Simulation summary

Within DFT (LDA), monoclinic MoReS4 in #11 (external pressure of 8 GPa) is found to have a DOS within ~0.4 eV of EF of 0.300 states/eV per atom. Within rev-vdW-DF2, HfZrTiVS8 in P2/m is found to have a DOS within ~0.4 eV of EF of 0.343 states/eV per atom, a near-EF spin polarization of 59.03 % and a maximum spin magnetic moment on a single atom of 1.031 μB. Within DFT (LDA), tetragonal HfTaO4 in #129 is found to have a DOS within ~0.4 eV of EF of 0.667 states/eV per atom. Within DFT-HSE06, Sc2AsSb in R-3m is found to have a DOS within ~0.4 eV of EF of 0.123 states/eV per atom. Within DFT-PBEsol, Hf8NiAg3 in P4/mmm is found to have a DOS within ~0.4 eV of EF of 0.556 states/eV per atom. Within DFT-HSE06, Zr2TiPt4Si4 in Immm (+1.2% uniaxial strain along [010]) is found to have a DOS within ~0.4 eV of EF of 0.194 states/eV per atom. cubic Pd3Ga7 in #229 was studied in TM (remark: doubtful), where its DOS within ~0.4 eV of EF equals 0.271 states/eV per atom. hexagonal Ba5As3 in #193 ((0001) biaxial strain, ε = +4.5%) was studied in DFT-PBEsol, where its DOS within ~0.4 eV of EF equals 0.565 states/eV per atom, its strain energy equals 30.85 meV per atom and its average in-plane normal stress (+ tensile, − compressive) equals 2.708 GPa. Within MGGAC, H2VO3 in C2/c (no spin) is found to have a DOS within ~0.4 eV of EF of 0.296 states/eV per atom. Within DFT-r2SCAN, tetragonal Hf5SnSi2 in #140 is found to have a DOS within ~0.4 eV of EF of 0.844 states/eV per atom. Within v2-sregTM, rhombohedral Ge3Si6C5 in #160 (external pressure of 1 GPa) is found to have a DOS within ~0.4 eV of EF of 0.295 states/eV per atom. Within r2SCAN-L, cubic Sc3Al in #221 is found to have a DOS within ~0.4 eV of EF of 1.299 states/eV per atom. Within DFT-PBEsol, monoclinic Ga4AlBN4Sb2 in #8 is found to have a DOS within ~0.4 eV of EF of 0.196 states/eV per atom. Within HSE12, orthorhombic TaPtSi in #62 (+1.5% biaxial strain parallel to (001), zero out-of-plane strain) is found to have a DOS within ~0.4 eV of EF of 0.356 states/eV per atom, a strain energy of 10.77 meV per atom and an average in-plane normal stress (+ tensile, − compressive) of 7.482 GPa. orthorhombic TiAlSe3 in #62 was studied in DFT-PBEsol, where its DOS within ~0.4 eV of EF equals 0.559 states/eV per atom, its near-EF spin polarization equals 78.77 % and its maximum spin magnetic moment on a single atom equals 0.843 μB. Within DFT-r2SCAN, TiPdGe in Pnma (-1.5% biaxial strain in the (100) plane) is found to have a DOS within ~0.4 eV of EF of 0.384 states/eV per atom, a strain energy of 6.645 meV per atom and an average in-plane normal stress (+ tensile, − compressive) of -4.569 GPa. Within DFT-PBEsol, Sc8C2N2Se3S in C2/m (-4.5% biaxial strain in the (001) plane) is found to have a DOS within ~0.4 eV of EF of 0.261 states/eV per atom, a strain energy of 59.73 meV per atom and an average in-plane normal stress (+ tensile, − compressive) of -14.73 GPa. In6NSb2PAs2 in Cm was studied in DFT-r2SCAN, where its DOS within ~0.4 eV of EF equals 0.117 states/eV per atom. rhombohedral Ta3FeCo7Sn in #160 (external pressure of 3 GPa) was studied in SCAN+rVV10, where its DOS within ~0.4 eV of EF equals 1.002 states/eV per atom, its near-EF spin polarization equals -16.59 % and its maximum spin magnetic moment on a single atom equals 2.079 μB. Nb6C5S in P-31m was studied in DFT-PBEsol, where its DOS within ~0.4 eV of EF equals 0.458 states/eV per atom. tetragonal W3MoCu2Co10 in #123 (external pressure of 7.5 GPa) was studied in DFT-PBEsol, where its DOS within ~0.4 eV of EF equals 0.990 states/eV per atom and its near-EF spin polarization equals -8.21 %. rhombohedral Sr3RuO6 in #148 was studied in DFT-r2SCAN (remark: doubtful: the average over energy may be far from the value at the Fermi level itself, and can even change the other way), where its DOS within ~0.4 eV of EF equals 0.366 states/eV per atom. Within DFT-r2SCAN, Ni5Cu3In4 in P3m1 (at 12 GPa) is found to have a DOS within ~0.4 eV of EF of 0.486 states/eV per atom. Within DFT-r2SCAN, rhombohedral Ga5Al3N4As4 in #160 (lattice parameters set to Ga5Al3N4P4 values) is found to have a DOS within ~0.4 eV of EF of 0.060 states/eV per atom. Within DFT-r2SCAN, NaRhAs in P213 is found to have a DOS within ~0.4 eV of EF of 0.560 states/eV per atom. Within MS0, Y2Ni6AlTl3 in C2/m (+1% biaxial strain in the (100) plane) is found to have a DOS within ~0.4 eV of EF of 0.824 states/eV per atom. Within rev-vdW-DF2, trigonal WVSTe3 in #156 (ISPIN = 1) is found to have a DOS within ~0.4 eV of EF of 0.539 states/eV per atom and an energy relative to the solution obtained from ferromagnetic initial spins of 40.60 meV per V atom. Within DFT-r2SCAN, Nb2MoIr3Co6 in Pmmm (remark: doubtful: the cells may be in different spin or electronic states, so their differences needn't come from the stated change) is found to have a DOS within ~0.4 eV of EF of 0.622 states/eV per atom, a near-EF spin polarization of -25.16 % and a maximum spin magnetic moment on a single atom of 1.197 μB. hexagonal ZrCr6Ge6 in #191 (uniaxial strain ε = -2.25% along [0001]) was studied in SCAN, where its DOS within ~0.4 eV of EF equals 0.742 states/eV per atom. Within DFT-PBEsol, tetragonal Ta2NbMo3 in #123 is found to have a DOS within ~0.4 eV of EF of 0.730 states/eV per atom. Within r2SCAN+SOC, trigonal In3HfRh8 in #156 (lattice parameters set to Cd3HfRh8 values) is found to have a DOS within ~0.4 eV of EF of 0.846 states/eV per atom. Within DFT-PBEsol, orthorhombic Ti3TaC3 in #63 (+1.6% biaxial strain parallel to (010), zero out-of-plane strain) is found to have a DOS within ~0.4 eV of EF of 0.378 states/eV per atom, a strain energy of 10.35 meV per atom and an average in-plane normal stress (+ tensile, − compressive) of 8.721 GPa.